Calculated properties

When Y₂RhIrGa₂ [Pmc2₁] is calculated with r2SCAN (remark: metallic, and in good metals electrons carry most of the heat), the Pugh ratio (K/G) is 3.00, the vl is 4.44 km/s, the transverse wave speed cT is 2.13 km/s, the Debye velocity is 2.40 km/s, the TD is 268 K and the lower limit of lattice thermal conductivity is 0.68 W/m-K. We ran r2SCAN on Mg₂ZnGa₂ [Amm2] (remark: metallic, and in good metals electrons carry most of the heat) and found that its Pugh ratio (K/G) is 2.67, its vl is 4.32 km/s, its transverse wave speed cT is 2.16 km/s, its Debye velocity is 2.42 km/s, its TD is 276 K and its lower limit of lattice thermal conductivity is 0.70 W/m-K. When La₂MgGe [P4/mmm] is calculated with r2SCAN (remark: metallic, and in good metals electrons carry most of the heat), the Pugh ratio (K/G) is 2.07, the vl is 3.83 km/s, the transverse wave speed cT is 2.08 km/s, the Debye velocity is 2.32 km/s, the TD is 226 K and the lower limit of lattice thermal conductivity is 0.48 W/m-K. When La2MnRh4Ge3 [P-4m2] is calculated with r2SCAN (remark: metallic, and in good metals electrons carry most of the heat), the Pugh ratio (K/G) is 3.24, the vl is 4.69 km/s, the transverse wave speed cT is 2.19 km/s, the Debye velocity is 2.47 km/s, the TD is 278 K and the lower limit of lattice thermal conductivity is 0.72 W/m-K.